Computed values

osmium ditelluride(010) surface (space group #58), film 9.6 angstroms in thickness by r²SCAN => ⟨d$_{NN}$⟩ 2.588 Å, distance between the top and bottom atomic planes of the slab 8.281 Å, shortest nearest-neighbor distance 2.509 Å
ScNbRuRh(110) surface (space group #216), film 8.9 angstroms in thickness by r²SCAN => ⟨d$_{NN}$⟩ 2.630 Å, distance between the top and bottom atomic planes of the slab 7.333 Å, shortest nearest-neighbor distance 2.515 Å
Ta3C2 (space group R-3m), (11-20) surface, 9.4 Å film by r²SCAN => ⟨d$_{NN}$⟩ 2.122 Å, distance between the top and bottom atomic planes of the slab 7.772 Å, shortest nearest-neighbor distance 2.053 Å
TbTi2Ga4 (space group I4/mmm), (101) surface, 8.4 Å film by GGA-PBEsol => ⟨d$_{NN}$⟩ 2.632 Å, distance between the top and bottom atomic planes of the slab 6.519 Å, shortest nearest-neighbor distance 2.543 Å
PbSnSe$_{2}$ (space group #160), two-dimensional (2D) nanosheet, 1-layer by r2SCAN+rVV10 => ⟨d$_{NN}$⟩ 2.755 Å, out-of-plane distance between the outermost atoms 6.185 Å, length of lattice vector a 3.957 Å
Be$_{2}$SeTe(110) surface (space group #122), film 11.4 angstroms in thickness by HSE => ⟨d$_{NN}$⟩ 2.248 Å, distance between the top and bottom atomic planes of the slab 9.972 Å, shortest nearest-neighbor distance 2.135 Å
ScZrSe(110) surface (space group #129), film 10.7 angstroms in thickness by r²SCAN => ⟨d$_{NN}$⟩ 2.713 Å, distance between the top and bottom atomic planes of the slab 8.527 Å, shortest nearest-neighbor distance 2.637 Å
HfTiSe2Te2 (space group Cm), sheet, 1 layer by r2SCAN+D3(BJ) => ⟨d$_{NN}$⟩ 2.657 Å, out-of-plane distance between the outermost atoms 3.531 Å, length of lattice vector a 3.765 Å, b-axis lattice constant 6.534 Å
Co$_{2}$ZnSn$_{4}$(10-11) surface (space group #166), film 10.8 angstroms in thickness by r²SCAN => ⟨d$_{NN}$⟩ 2.540 Å, distance between the top and bottom atomic planes of the slab 9.685 Å, shortest nearest-neighbor distance 2.458 Å
Mg$_{5}$Rh$_{6}$Cu(001) surface (space group #71), film 6.5 angstroms in thickness by r²SCAN => ⟨d$_{NN}$⟩ 2.584 Å, distance between the top and bottom atomic planes of the slab 4.537 Å, shortest nearest-neighbor distance 2.512 Å
LaY$_{5}$Sb$_{6}$(010) surface (space group #12), film 13.1 angstroms in thickness by r²SCAN => ⟨d$_{NN}$⟩ 3.060 Å, distance between the top and bottom atomic planes of the slab 11.42 Å, shortest nearest-neighbor distance 2.984 Å
CaAuZn$_{3}$, film with its surfaces parallel to the (100) planes, thickness of about 8 Å, with substitution of the outermost Au by Ag by GGA-PBEsol => ⟨d$_{NN}$⟩ 2.628 Å, out-of-plane distance between the outermost atoms 6.359 Å, nearest-neighbor distance between a substituted site and the rest of the film 2.569 Å
HgAsP (space group R3m), (11-20) surface, 5.1 Å film by GGA-PBEsol => ⟨d$_{NN}$⟩ 2.564 Å, distance between the top and bottom atomic planes of the slab 3.138 Å, shortest nearest-neighbor distance 2.243 Å
gallium antimonide(100) surface (space group #119), film 8.2 angstroms in thickness by r²SCAN => ⟨d$_{NN}$⟩ 2.800 Å, distance between the top and bottom atomic planes of the slab 5.630 Å, shortest nearest-neighbor distance 2.761 Å
AgCu$_{3}$, film with its surfaces parallel to the (110) planes, approximately 8 Å thick, {100} in cubic notation, with platinum replacing the outermost silver by GGA-PBEsol => ⟨d$_{NN}$⟩ 2.496 Å, out-of-plane distance between the outermost atoms 5.677 Å, nearest-neighbor distance between a substituted site and the rest of the film 2.650 Å
NbRh(001) surface (space group #51), film 14.4 angstroms in thickness by GGA-PBEsol => ⟨d$_{NN}$⟩ 2.700 Å, distance between the top and bottom atomic planes of the slab 13.55 Å, shortest nearest-neighbor distance 2.635 Å